compound	system	functional	remark	size of its energy difference between the two domains [eV]
Y substituting for Hf paired with an O vacancy at the 180° domain wall on (010) in polar orthorhombic (Pca2₁) Hf₀.₅Zr₀.₅O₂	tetragonal pattern preserved, polar layers aligned, layered cation ordering along c, charge state +1, defect at (0, 0, 0) and (0.25, -0.25, 0.25) in the nonpolar parent cell, 3-fold coordinated O site, one defect per 53 Å² of wall area	r²SCAN+rVV10	not checked against measurements; uncorrected for its images' field, which can attract the wall	0.082
La substituting for Hf paired with an O vacancy at the 180° domain wall on (100) in polar orthorhombic (Pca2₁) HfO₂	same sign of tetragonal distortion in both domains, no polar-layer offset, defect of charge +1 at fractional coordinates (0.5, 0, 0.5) and (0.25, -0.25, 0.75) of the paraelectric parent, 3-coordinated oxygen site, wall area 51 Å² per defect	r²SCAN on r²SCAN+rVV10 geometries	not checked against measurements; the defect's form is only metastable; uncorrected for its images' field, which can attract the wall; the defect changes its form as the wall passes	0.480
Y substituting for Hf paired with an O vacancy at the 180° domain wall on (010) in polar orthorhombic (Pca2₁) HfO₂	same sign of tetragonal distortion in both domains, no polar-layer offset, defect of charge +1 at fractional coordinates (0, 0, 0) and (0.25, -0.25, 0.25) of the paraelectric parent, 3-coordinated oxygen site, wall area 53 Å² per defect	r²SCAN on r²SCAN+rVV10 geometries	not checked against measurements; uncorrected for its images' field, which can attract the wall	0.054
a vacancy of O at the 180° domain wall on (010) in polar orthorhombic (Pca21) Hf0.5Zr0.5O2	with the tetragonal pattern kept and the polar layers in register, cations ordered in planes that alternate along c, charge +2, defect at (0.25, 0.25, 0.25) of the non-polar parent's cell, 4-fold O site, one defect per 53 Å² of wall	HSE06 on r²SCAN+rVV10 geometries	not checked against measurements; uncorrected for its images' field, which can attract the wall	0.052
Al substituting for Hf paired with an O vacancy at the 180° domain wall on (100) in polar orthorhombic (Pca2₁) HfO₂	same sign of tetragonal distortion in both domains, no polar-layer offset, defect of charge +1 at fractional coordinates (0, 0, 0) and (0.25, -0.25, 0.25) of the paraelectric parent, 3-coordinated oxygen site, wall area 51 Å² per defect	PBEsol on r²SCAN+rVV10 geometries	not checked against measurements; uncorrected for its images' field, which can attract the wall	0.636
Al in place of Hf paired with a vacancy of O at the 180° domain wall on (100) in polar orthorhombic (Pca21) Hf0.5Zr0.5O2	with the tetragonal pattern kept and the polar layers in register, cations ordered in planes that alternate along c, charge +1, defect at (0, 0, 0) and (0.25, -0.25, 0.25) of the non-polar parent's cell, 3-fold O site, one defect per 51 Å² of wall	HSE06 on r²SCAN+rVV10 geometries	not checked against measurements; the defect partly reverses its neighbours; the defect changes its form as the wall passes; uncorrected for its images' field, which can attract the wall	0.265